Computed values

* CoAgBi6 (R-3), on the lattice of CoAgSn6: PBEsol mean nearest-neighbour (NN) spacing 2.538 Å, mean distance between the Bi site and its first-shell neighbors 2.505 Å
* C$_{13}$H$_{10}$N$_{4}$O$_{5}$ (C2), (010) plane strained biaxially by +3%, remaining dimensions unchanged: HSE06+D3 mean nearest-neighbour (NN) spacing 1.148 Å, minimum first-shell coordination distance d$_{min}$ of C 1.080 Å, longest C bond length in the first coordination shell 1.459 Å
* zirconium vanadium carbide ZrV$_{2}$C (Cmcm), (010) plane strained biaxially by +2.4%, remaining dimensions unchanged: r2SCAN mean nearest-neighbour (NN) spacing 2.318 Å, minimum first-shell coordination distance d$_{min}$ of C 2.230 Å, longest C bond length in the first coordination shell 2.616 Å
* YCoGa$_{5}$ intermetallic (P4/mmm), with the lattice vectors of UCoGa$_{5}$: r2SCAN mean nearest-neighbour (NN) spacing 2.588 Å, average distance from the Y site to its 14 nearest neighbors 3.004 Å
* Mo$_{5}$RhPt$_{2}$ intermetallic (P3m1), with the lattice vectors of Ru$_{5}$RhPt$_{2}$: PBEsol mean nearest-neighbour (NN) spacing 2.626 Å, average distance from the Mo site to its 12 nearest neighbors 2.700 Å
* BaTiO3 (Amm2), +1.5% shear strain between [010] and [100]: HSE06 mean nearest-neighbour (NN) spacing 2.047 Å, minimum first-shell coordination distance d$_{min}$ of Ba 2.757 Å, longest Ba bond length in the first coordination shell 2.996 Å
* Cr$_{4}$Ga intermetallic (I4/m), with the lattice vectors of Fe$_{4}$Ga: PBEsol mean nearest-neighbour (NN) spacing 2.450 Å, average distance from the Cr site to its 12 nearest neighbors 2.548 Å
* Fe$_{6}$PtPdAg$_{2}$ intermetallic (P4mm), with the lattice vectors of Fe$_{6}$PtPdNi$_{2}$: PBEsol mean nearest-neighbour (NN) spacing 2.503 Å, average distance from the Ag site to its 12 nearest neighbors 2.631 Å
* LiInTe2 (I-42d), on the lattice of LiGaTe2: PBEsol mean nearest-neighbour (NN) spacing 2.641 Å, average distance from the In site to its 4 nearest neighbors 2.745 Å
* Nb$_{5}$Ni$_{2}$ intermetallic (I4/mmm), with the lattice vectors of Nb$_{5}$Pd$_{2}$: r2SCAN mean nearest-neighbour (NN) spacing 2.765 Å, average distance from the Ni site to its 14 nearest neighbors 2.897 Å
* MoSe2 (P21/m), -3.6% biaxial strain in the (001) plane, other dimensions held: r²SCAN+D3(BJ) mean nearest-neighbour (NN) spacing 2.511 Å, minimum first-shell coordination distance d$_{min}$ of Se 2.479 Å, longest Se bond length in the first coordination shell 2.593 Å
* Ba6ZrO8 (Fm-3m), +4.5% shear strain between [110] and [001]: HSE06 mean nearest-neighbour (NN) spacing 2.436 Å, minimum first-shell coordination distance d$_{min}$ of Zr 2.154 Å, longest Zr bond length in the first coordination shell 2.155 Å
* WInO4 (P-3m1), -3% biaxial strain in the (10-10) plane, other dimensions held: HSE06 mean nearest-neighbour (NN) spacing 1.884 Å, minimum first-shell coordination distance d$_{min}$ of W 1.738 Å, longest W bond length in the first coordination shell 1.788 Å
* Ti$_{3}$MoCo$_{2}$ intermetallic (P$\bar{3}$m1), with the lattice vectors of Ti$_{3}$MoRh$_{2}$: PBEsol mean nearest-neighbour (NN) spacing 2.610 Å, mean distance between the Co site and its first-shell neighbors 2.803 Å
* indium gallium arsenide In$_{6}$GaAs$_{7}$ (R3), with the lattice vectors of In$_{6}$GaP$_{7}$: r2SCAN mean nearest-neighbour (NN) spacing 2.489 Å, average distance from the As site to its 4 nearest neighbors 2.529 Å
* CsInVCl6 (P312), spins 90° spiral: PBEsol mean nearest-neighbour (NN) spacing 2.552 Å
* Ir$_{2}$Ni intermetallic (P$\bar{3}$m1), (11$\bar{2}$0) plane strained biaxially by +1.5%, remaining dimensions unchanged: r2SCAN mean nearest-neighbour (NN) spacing 2.602 Å, minimum first-shell coordination distance d$_{min}$ of Ir 2.602 Å, longest Ir bond length in the first coordination shell 2.749 Å
* tantalum nitride Ta$_{4}$N$_{5}$ (I4/m), ε = -4.5% along [100], all other strain components zero: r2SCAN mean nearest-neighbour (NN) spacing 2.072 Å, minimum first-shell coordination distance d$_{min}$ of Ta 2.011 Å, longest Ta bond length in the first coordination shell 2.204 Å
* nickel platinum silicide NiPtSi$_{4}$ (P2$_{1}$2$_{1}$2), with the lattice vectors of NiPtGe$_{4}$: r2SCAN mean nearest-neighbour (NN) spacing 2.412 Å, average distance from the Si site to its 5 nearest neighbors 2.517 Å
* PtPd$_{5}$ intermetallic (P$\bar{6}$2m), with the lattice vectors of PtAg$_{5}$: PBEsol mean nearest-neighbour (NN) spacing 2.819 Å, average distance from the Pd site to its 12 nearest neighbors 2.848 Å
* LaYO$_{2}$Te (I4mm), (001) plane strained biaxially by -2.4%, remaining dimensions unchanged: HSE06 mean nearest-neighbour (NN) spacing 2.486 Å, minimum first-shell coordination distance d$_{min}$ of Te 3.416 Å, longest Te bond length in the first coordination shell 4.416 Å
* SrMgYTaO$_{6}$ (F$\bar{4}$3m), with the lattice vectors of BaMgYTaO$_{6}$: HSE06 mean nearest-neighbour (NN) spacing 2.141 Å, average distance from the Sr site to its 12 nearest neighbors 2.816 Å
* copper manganese oxide CuMnO$_{2}$ (P$\bar{1}$), ε = +1% along [100], all other strain components zero: r2SCAN mean nearest-neighbour (NN) spacing 1.858 Å, minimum first-shell coordination distance d$_{min}$ of Cu 1.834 Å, longest Cu bond length in the first coordination shell 1.834 Å
* Ir$_{3}$TiAl$_{4}$ intermetallic (P2/m), with the lattice vectors of Ir$_{3}$CuAl$_{4}$: r2SCAN mean nearest-neighbour (NN) spacing 2.579 Å, average distance from the Ti site to its 12 nearest neighbors 2.699 Å